Computed values

ordered Si$_{0.5}$Ge$_{0.5}$O$_2$ (space group P2$_1$/c)
functional: mBJ
hole conductivity effective mass (directional harmonic mean): 1.528 mₑ

ordered CuGa$_{0.5}$Al$_{0.5}$O$_2$ (space group P-3m1)
functional: DFT (PBEsol)
remark: doubtful
hole conductivity effective mass (directional harmonic mean): 7.835 mₑ

cubic spinel CdIn$_2$O$_4$, +2.4% biaxial strain parallel to (001), zero out-of-plane strain
functional: DFT (PBE)
remark: doubtful
hole conductivity effective mass (directional harmonic mean): 1.857 mₑ

Ag2 C1 O3 (space group P2$_1$/m), [010] axis strained by -2.4%, remaining dimensions unchanged
functional: DFT (PBEsol)
remark: doubtful
hole conductivity effective mass (directional harmonic mean): 1.041 mₑ

O8 Sb1 Ta1 Y2 (space group Cm)
functional: r2SCAN meta-GGA
remark: doubtful
hole conductivity effective mass (directional harmonic mean): 2.064 mₑ

Ga2 O4 Sr1 (space group Cc)
functional: DFT (PBE)
hole conductivity effective mass (directional harmonic mean): 1.375 mₑ

Mg1 O5 Ti1 Zr1 (space group Amm2), shear strain of +1.5% between the [100] and [010] directions
functional: DFT-LDA
hole conductivity effective mass (directional harmonic mean): 2.890 mₑ

B2 I8 Zn1 (space group P-3m1)
functional: PBE+D3(BJ)
remark: doubtful
hole conductivity effective mass (directional harmonic mean): 1.222 mₑ

ordered W$_{0.5}$Mo$_{0.5}$STe, two-dimensional (2D) nanosheet, in-plane strain: +1%, biaxial
functional: r2SCAN meta-GGA
hole conductivity effective mass (directional harmonic mean): 0.490 mₑ
strain energy: 2.441 meV per atom
mean in-plane stress (σ$_{xx}$ + σ$_{yy}$)/2 (negative in compression): 1.262 N/m

Ba2 La1 Nb1 O6 (space group C2/m), (100) in-plane biaxial strain of -1%
functional: DFT (PBE)
remark: doubtful
hole conductivity effective mass (directional harmonic mean): 2.117 mₑ

Ga2 N6 Sc3 Y1 (space group Cm)
functional: DFT (PBEsol)
hole conductivity effective mass (directional harmonic mean): 0.848 mₑ

Na2 O2 Pb1 (space group C2/c)
functional: PBE+rVV10L
remark: doubtful
hole conductivity effective mass (directional harmonic mean): 7.888 mₑ

Ag7 Li1 O4 (space group R-3m)
functional: r2SCAN meta-GGA
hole conductivity effective mass (directional harmonic mean): 0.542 mₑ

alpha-LaB$_3$O$_6$, (001) in-plane biaxial strain of +2.4%
functional: DFT (PBEsol)
hole conductivity effective mass (directional harmonic mean): 2.036 mₑ
strain energy: 5.235 meV per atom
⟨σ$_∥$⟩ (tension positive): 3.285 GPa

Sn2ZrTiO6 (space group Pmm2), +3% uniaxial strain along [001]
functional: DFT-LDA
remark: doubtful
hole conductivity effective mass (directional harmonic mean): 0.555 mₑ

Pb3 S2 Se1 (space group I4/mmm)
functional: DFT (PBE)
hole conductivity effective mass (directional harmonic mean): 0.147 mₑ
shear modulus (VRH average): 28.36 GPa
polycrystalline Young's modulus (Hill): 71.65 GPa
second-order elastic constant C$_{11}$: 87.34 GPa
second-order elastic constant C$_{12}$: 49.09 GPa